Calculations on Al2AsP (R3m) with mBJ yield a mean electron mass of 0.36 m_e. Calculations on SnCdPAs (R3m) with PET-OMAD-S (machine-learned potential) (remark: metallic, and in good metals electrons carry most of the heat; the lattice part leaves out scattering by electrons, so may be too high) yield a lowest optical phonon at the zone centre (negative if imaginary) of 44.74 cm⁻¹, a mean lattice thermal conductivity at 300 K of 8.452 W/(m K), a lattice thermal conductivity across the c axis at 300 K of 10.04 W/(m K), a lattice thermal conductivity along the c axis at 300 K of 5.287 W/(m K) and a mean lattice thermal conductivity at 300 K with a single isotope of each element of 8.668 W/(m K). With DFT (LDA), we obtain for SnTaTiSe6 (P3m1) an energy of formation of -0.74 eV/atom. With rVV10, we obtain for LaH2Br (R-3m) (at 4.5 GPa) (remark: without LO-TO splitting) a top optical phonon of 1164 cm-1. With DFT-PBEsol, we obtain for ZnMg3O4 (Cmmm) (at 8 GPa) a theoretical smallest direct gap of 3.668 eV. Calculations on KNaPH (P3m1) with HISS yield an elastic Debye temperature of 272.7 K. Calculations on AgY2O2 (I4/mmm) with MACE-MPA-0 (machine-learned potential) yield an elastic constant C44 of 18.73 GPa, a Poisson's ratio (Hill average) of 0.308, a longitudinal speed of sound in a polycrystal of 4.534 km/s, a transverse speed of sound in a polycrystal of 2.388 km/s and an elastic Debye temperature of 299.7 K. With DFT-PBEsol, we obtain for La2SH4 (R-3m) a hole mass (harmonic mean over directions) of 0.312 m_e, a shear modulus (Hill average) of 46.07 GPa, a Young's modulus (Hill average) of 115.6 GPa, an elastic constant C11 of 165.6 GPa and an elastic constant C12 of 50.09 GPa. With optB88-vdW, we obtain for SnCa3Se4 (Cmmm) a volume of 27.0 Å³/atom. Calculations on MoLi3O3F3 (R3) (at 4.5 GPa) with DFT-r2SCAN yield a change in volume of -5.669 %. With DFT-PBEsol, we obtain for CsTaO3 (R-3) a mean electron mass of 0.95 m_e. Calculations on Sn3TeS3Se2 (P3m1) with r2SCAN+D3(BJ) yield an energy of formation of -0.43 eV/atom.